Computed values

AlH2(N(CH3)2) adsorbed on Al-terminated Al3Ta(110) | rev-vdW-DF2 | shortest bond from adsorbate Al to surface Al 2.63 Å | minimum adsorbate–surface Al–Ta distance 2.84 Å | minimum adsorbate–surface N–Al distance 2.00 Å | minimum adsorbate–surface H–Al distance 1.73 Å | r(Al–N) within the adsorbate 1.98 Å | r(C–N) within the adsorbate 1.48 Å